DFT results

According to r2SCAN meta-GGA, VCo<sub>5</sub>Ga<sub>2</sub> (I4/mmm, tetragonal) has an E<sub>form</sub> of -0.13 eV atom⁻¹. According to HSE06 hybrid DFT, KCuAsO<sub>4</sub> (I-4, tetragonal) has a calculated bandgap of 3.76 eV. According to r2SCAN meta-GGA, Y<sub>2</sub>Rh<sub>2</sub>CuSi<sub>3</sub> (Amm2, orthorhombic) has an electron occupation of the 3p subshell per silicon atom of 3.0 and a normalized first moment of the occupied Si 3p projected density of states about E<sub>F</sub> of -3.51 eV. According to r2SCAN meta-GGA, Ti<sub>2</sub>PdAs<sub>2</sub> (P6<sub>3</sub>/mmc, hexagonal) has an intensity reflection coefficient at 450 nm of 42 %, an intensity reflection coefficient at 550 nm of 50 %, an intensity reflection coefficient at 633 nm of 50 % and an intensity reflection coefficient at 650 nm of 50 %.